First-principles data

Na3Bi (Fm-3m), neutral Bi vacancy, 32-atom cell, Bi-rich / TPSS (remark: doubtful: it includes the strain energy of another functional's geometry) / defect formation energy: 2.4 eV
GeSi3O8 (C2/m) / hybrid DFT (HSE06) / computed largest spacing between adjacent energy levels near the Fermi level: 5.959 eV / computed E_LUMO − E_HOMO: 5.959 eV
Mo4GaSe4S4 (Cm) / DFT-PBEsol (remark: doubtful) / density of states within about 0.4 eV of the Fermi energy: 0.331 states/eV per atom / spin polarisation of the electronic states near the Fermi level: -17.12 %
In3GaAs4 (P-43m), Pb on the Ga site (Pb(Ga)), 1 in 4 / DFT-PBE / lattice parameter along the a axis: 6.135 Å / avg. dopant–NN distance (4 neighbors): 2.819 Å / volume change per atom: 2.711 %
α-GeTe, (11-20) surface, 4.2 Å film / PET-MAD-S 1.6 (machine-learned potential) / surface energy γ: 0.2 J/m^2
rocksalt TaC (Fm-3m), (110) surface, 7.9 Å film / vdW-DF-cx / computed band gap: 0.0 eV
FeScO3 (R32), neutral missing O atom (v(O)) (next to 2 Fe), 40-atom cell / DFT-PBEsol / total spin moment ms of the cell: 0.000 μB / maximum local spin moment: 3.444 μB
wurtzite SiC, (10-10) surface, 10.7 Å film, hydrogen-capped / HSE06@PBE / ionization energy: 5.5 eV
Ba6SiGeI4 (Fdd2) / SevenNet-0 (machine-learned potential) / formation enthalpy: -1.3 eV atom⁻¹
HfSn3S8 (Cm), neutral missing S atom (v(S)) (site 1 of 8), 24-atom cell, from the pure elements / PET-OMat-S+D3(BJ) (machine-learned potential) / defect formation energy: 1.8 eV
GeSiO4 (P-421m), (100) surface, 4.3 Å film / DFT-PBEsol / mean distance to the closest neighbouring atom: 1.741 Å / distance between the top and bottom atomic planes of the slab: 4.019 Å / shortest interatomic distance: 1.703 Å
Sn2GeSeTe2 (P3m1), neutral missing Ge atom (v(Ge)), 24-atom cell, from the pure elements / rSCAN (remark: doubtful: it includes the strain energy of another functional's geometry) / defect formation energy: 0.1 eV
NiCoSi4 (R-3m), (11-20) surface, 5.7 Å film / DFT-PBE / density of states within about 0.2 eV of the Fermi energy: 0.603 states/eV per atom
W, slab model of the (111) surface, about 7 Å thick / DFT (LDA) / density of states within about 0.2 eV of the Fermi energy: 0.948 states/eV per atom
NaCl-type GaTe, neutral missing Te atom (v(Te)), 32-atom cell / DFT-PBEsol / density of states within about 0.4 eV of the Fermi energy: 0.402 states/eV per atom
PtCdSb3 (I4mm), two-dimensional (2D) nanosheet, 3 layers / PBE+D3(BJ) / density of states within about 0.2 eV of the Fermi energy: 0.511 states/eV per atom
ScInAl2N4 (P3m1), (11-20) surface, 5.0 Å film / B3LYP / computed band gap: 2.6 eV
Mo (Im-3m), (110) surface, 4.5 Å film / DFT (r2SCAN) / mean distance to the closest neighbouring atom: 2.546 Å / distance between the top and bottom atomic planes of the slab: 2.001 Å / shortest interatomic distance: 2.546 Å
AlFe (Pm-3m), (110) surface, 4.0 Å film / PET-OMat-S (machine-learned potential) / surface energy γ: 1.7 J/m^2
Sc2In2AlN5 (Imm2), (010) surface, 6.8 Å film / optB88-vdW / computed smallest direct gap: 1.040 eV
HfTiSi2 (Pmc21), neutral missing Ti atom (v(Ti)), 32-atom cell / DFT-PBEsol / average outward displacement of the defect's nearest neighbors: -0.048 Å / displacement d_max of the most displaced host atom: 0.086 Å
NiAu (P4/mmm), (110) surface, 4.2 Å film / PET-OMat-S (machine-learned potential) / surface energy γ: 1.3 J/m^2
Al5Ga3Te3Se3S2 (Pm) / HSE06@PBE / computed band gap: 1.6 eV
LaCuOSe (P4/nmm), (100) surface, 8.1 Å film / PBE+D3 / surface energy γ: 1.0 J/m^2